First-principles data

Q: What does r²SCAN on r²SCAN+rVV10 geometries give for an O atom (in C6H15O6Si; bonded to C and O) of the adsorbed product of the step O-Si(OEt)3* + O3 → O-Si(OEt)2(OCHMe-OOOH)* (earlier: Si(OEt)4 binds at O-H and loses OEt as EtOH) on α-cristobalite SiO2(101) with 4.9 single silanols per nm² (coverage 0.61 per nm²) (remark: the product may have lower forms)?
A: The Bader effective charge of oxygen in the ground state is -0.60 e, the Q_Bader of O (final state, incl. core-hole charge) is -0.34 e and the core-hole-induced increase in the adsorbate's Bader electron count (overestimates CT) is 0.07.